Simulation summary

1. bare W(110), reaction Hf(MeCp)2Me(OMe) → C14H19HfO* + H* (by C-H scission; Hf(MeCp)2Me(OMe) = methoxo(methyl)bis(methylcyclopentadienyl)hafnium) at a full inhibitor layer of ethanol (bound by EtOH → C2H5O* + ½ H2; 6.7 per nm²), less one molecule per cell,, 1.48 nm² cell, gas at 10 Pa: transition-state theory on rev-vdW-DF2//r2SCAN+rVV10 (remark: not checked against measurements; the reference layer relaxed to a lower form; with estimated vibrations) Arrhenius activation energy of the surface reaction starting from the adsorbed state at 250 °C 1.98 eV, decadic logarithm of the rate coefficient in s⁻¹ for reaction out of the adsorbed state at 250 °C -8.4, log10 of the probability of reaction per gas-surface collision at 250 °C -22.7
2. bare Cu(111), reaction Hf(NMe2)4 → C8H23HfN4* + H* (by C-H scission; Hf(NMe2)4 = tetrakis(dimethylamido)hafnium) at a full inhibitor layer of HCOOH (bound by HCOOH → CHO2* + ½ H2; 6.7 per nm²), 1.48 nm² cell, gas at 10 Pa: transition-state theory on optB88-vdW//r2SCAN+rVV10 (remark: not checked against measurements; an unconfirmed saddle; the inhibitors move aside, over an unknown barrier; with estimated vibrations) Arrhenius activation energy of the surface reaction starting from the adsorbed state at 250 °C 0.55 eV, decadic logarithm of the rate coefficient in s⁻¹ for reaction out of the adsorbed state at 250 °C 7.8, log10 of the rate constant of the reverse reaction in s⁻¹ at 250 °C 5.0, log10 of the probability of reaction per gas-surface collision at 250 °C -4.5
3. bare (100) face of TiN, reaction [C4H9O3P]H* + MoF6 → [C4H9O3P]MoF5* + HF at a full inhibitor layer of butylphosphonic acid (bound by BuPO3H2 → PC4H10O3* + ½ H2; 5.6 per nm²), at a gas pressure of 10 Pa, in a 1.78 nm² simulation cell: transition-state theory on r2SCAN+rVV10 (remark: not checked against measurements; from a constrained structure, not a true saddle; its electronic state is in doubt; the adsorbed precursor is ionized, so this holds only at about one per cell; with estimated vibrations) Arrhenius activation energy of the surface reaction starting from the adsorbed state at 400 °C 3.83 eV, log10 of the prefactor of the reaction from the adsorbed state in s⁻¹ at 400 °C 10.8, decadic logarithm of the rate coefficient in s⁻¹ for reaction out of the adsorbed state at 400 °C -17.9
4. amorphous SiO2 surface with an OH density of 4.1 nm⁻², reaction O-H* + GeCl4 → O-GeCl3* + HCl, at a gas pressure of 10 Pa, in a 1.45 nm² simulation cell: transition-state theory on HSE06-D3(BJ)//r2SCAN+rVV10 (remark: r2SCAN+rVV10 missed its lab check on sticking probabilities; a higher saddle may lie on the way; one patch of a glass that a learned potential made; the adsorbed and transition states count from slightly different forms of the surface; the slab has a lower form) Arrhenius activation energy of the surface reaction starting from the adsorbed state at 250 °C 1.08 eV, decadic logarithm of the rate coefficient in s⁻¹ for reaction out of the adsorbed state at 250 °C 1.1
5. amorphous Al2O3 surface with an OH density of 7.2 nm⁻², reaction Mo(CO)6 → Mo(CO)5* + CO at a full inhibitor layer of bis(dimethylamino)dimethylsilane (bound by SiMe2(NMe2)2 + H* → SiC4H12N* + C2H7N; 1.8 per nm²), at a gas pressure of 10 Pa, in a 1.11 nm² simulation cell: transition-state theory on r2SCAN+rVV10 (remark: not checked against measurements; one patch of a glass that a learned potential made; the slab has a lower form; with estimated vibrations) Arrhenius activation energy of the surface reaction starting from the adsorbed state at 250 °C 1.51 eV, log10 of the prefactor of the reaction from the adsorbed state in s⁻¹ at 250 °C 11.6, decadic logarithm of the rate coefficient in s⁻¹ for reaction out of the adsorbed state at 250 °C -2.9, log10 of the rate constant of the reverse reaction in s⁻¹ at 250 °C 6.7, log10 of the probability of reaction per gas-surface collision at 250 °C -15.2
6. OH-covered wurtzite CoO(0001) (5.7 bridging OH/nm²) as a model for the native oxide on Co, reaction RuCp2 → C10H9Ru* + H* (by C-H scission, and then H2O leaves to the gas, taking the surface's OH with it; RuCp2 = bis(cyclopentadienyl)ruthenium), at a gas pressure of 10 Pa, in a 1.40 nm² simulation cell: transition-state theory on rev-vdW-DF2//r2SCAN+rVV10 (remark: this method missed its lab check on sticking probabilities; a higher saddle may lie on the way; an unconfirmed saddle; from a constrained structure, not a true saddle; this method nearly closes the oxide's gap) Arrhenius activation energy of the surface reaction starting from the adsorbed state at 250 °C 0.55 eV, decadic logarithm of the rate coefficient in s⁻¹ for reaction out of the adsorbed state at 250 °C 7.4, log10 of the rate constant of the reverse reaction in s⁻¹ at 250 °C 8.9, log10 of the probability of reaction per gas-surface collision at 250 °C -4.6
7. amorphous Si3N4 with 4.3 NH2 and 4.3 NH per nm², reaction N-H* + MoCl5 → N-MoCl4* + HCl at a full inhibitor layer of CF3COOH (bound by CF3COOH + NH2* → C2O2F3* + NH3; 3.4 per nm²), 1.16 nm² cell, gas at 10 Pa: transition-state theory on HSE06-D3(BJ)//r2SCAN+rVV10 (remark: not checked against measurements; its edge-sharing tetrahedra may be unusually reactive; one patch of a glass that a learned potential made; the slab has a lower form; with estimated vibrations) Arrhenius activation energy of the surface reaction starting from the adsorbed state at 400 °C 2.13 eV, decadic logarithm of the rate coefficient in s⁻¹ for reaction out of the adsorbed state at 400 °C -5.2, log10 of the rate constant of the reverse reaction in s⁻¹ at 400 °C -2.4, log10 of the probability of reaction per gas-surface collision at 400 °C -18.1
8. amorphous Ta2O5 with 4.7 OH per nm², reaction [C4H9S]* + MoO2Cl2 → Cl* + [C4H9S]MoO2Cl at a full inhibitor layer of butanethiol (bound by BuSH + OH* → C4H9S* + H2O; 3.1 per nm²), 1.27 nm² cell, gas at 10 Pa: transition-state theory on optB88-vdW//r2SCAN+rVV10 (remark: not checked against measurements; an unconfirmed saddle; one patch of a glass that a learned potential made; the slab has a lower form; with estimated vibrations) Arrhenius activation energy of the surface reaction starting from the adsorbed state at 400 °C 0.49 eV, decadic logarithm of the rate coefficient in s⁻¹ for reaction out of the adsorbed state at 400 °C 9.6, log10 of the rate constant of the reverse reaction in s⁻¹ at 400 °C 7.2, log10 of the probability of reaction per gas-surface collision at 400 °C -2.5
9. clean Co(0001) surface, reaction Ru(EtCp)2 → C14H17Ru* + H* (by C-H scission; Ru(EtCp)2 = bis(ethylcyclopentadienyl)ruthenium) at a full inhibitor layer of aniline (bound by aniline → C6H6N* + ½ H2; 2.0 per nm²), at a gas pressure of 10 Pa, in a 1.47 nm² simulation cell: transition-state theory on optB88-vdW//r2SCAN+rVV10 (remark: not checked against measurements; the inhibitors move aside, over an unknown barrier; with estimated vibrations) Arrhenius activation energy of the surface reaction starting from the adsorbed state at 250 °C 1.13 eV, decadic logarithm of the rate coefficient in s⁻¹ for reaction out of the adsorbed state at 250 °C 2.3, log10 of the rate constant of the reverse reaction in s⁻¹ at 250 °C 0.8, log10 of the probability of reaction per gas-surface collision at 250 °C -4.6
10. clean Ru(0001) surface, reaction Hf(NEtMe)4 → C12H31HfN4* + H* (by C-H scission; Hf(NEtMe)4 = tetrakis(ethylmethylamido)hafnium), at a gas pressure of 10 Pa, in a 1.01 nm² simulation cell: transition-state theory on optB88-vdW//r2SCAN+rVV10 (remark: r2SCAN+rVV10 missed its lab check on sticking probabilities; crowded by its periodic images) Arrhenius activation energy of the surface reaction starting from the adsorbed state at 250 °C 0.36 eV, decadic logarithm of the rate coefficient in s⁻¹ for reaction out of the adsorbed state at 250 °C 9.6, log10 of the rate constant of the reverse reaction in s⁻¹ at 250 °C 4.8, log10 of the probability of reaction per gas-surface collision at 250 °C 0.0
11. amorphous MoO3 with 4.1 OH/nm² (model of the native oxide on Mo), reaction OH* + AcOH → OAc* + H2O (AcOH = acetic acid), at a gas pressure of 10 Pa, in a 1.46 nm² simulation cell: transition-state theory on optB88-vdW//r2SCAN+rVV10 (remark: r2SCAN+rVV10 missed its lab check on sticking probabilities; a lower path may exist; one patch of a glass that a learned potential made) Arrhenius activation energy of the surface reaction starting from the adsorbed state at 250 °C 0.60 eV, decadic logarithm of the rate coefficient in s⁻¹ for reaction out of the adsorbed state at 250 °C 6.4, log10 of the rate constant of the reverse reaction in s⁻¹ at 250 °C 12.0, log10 of the probability of reaction per gas-surface collision at 250 °C -1.2
12. amorphous HfO2 surface with an OH density of 6.7 nm⁻², reaction O-H* + PH3 → O-PH2* + H2, at a gas pressure of 10 Pa, in a 1.19 nm² simulation cell: transition-state theory on r2SCAN+rVV10 (remark: this method missed its lab check on sticking probabilities; a lower path may exist; one patch of a glass that a learned potential made; with estimated vibrations) Arrhenius activation energy of the surface reaction starting from the adsorbed state at 250 °C 2.37 eV, log10 of the prefactor of the reaction from the adsorbed state in s⁻¹ at 250 °C 11.5, decadic logarithm of the rate coefficient in s⁻¹ for reaction out of the adsorbed state at 250 °C -11.3, log10 of the rate constant of the reverse reaction in s⁻¹ at 250 °C -4.1, log10 of the probability of reaction per gas-surface collision at 250 °C -21.7